DFT results

| crystal | symmetry | system | method | heat of formation [eV/atom] |
|---|---|---|---|---|
| chalcopyrite AgTlSe2 | I-42d | - | r2SCAN | -0.25 |
| CdSnO3 | P21/m | - | r2SCAN+D3(BJ) | -1.57 |
| CuSn2O2Cl2 | C2/m, monoclinic | - | rVV10 | -1.18 |
| AgRbF5 | C2/m, monoclinic | - | PBEsol | -1.54 |
| ZnBeSe2 | I-42d, tetragonal | - | r2SCAN+D4 | -0.89 |
| ZrGeSiN4 | Imma, orthorhombic | - | PET-OMat-S (machine-learned potential) | -0.61 |
| RhMgCsCl6 | P312, trigonal | - | PET-OMAD-S (machine-learned potential) | -1.41 |
| TiYB4 | Pmmm, orthorhombic | superlattice with 1/1 periodicity | PBEsol | -0.78 |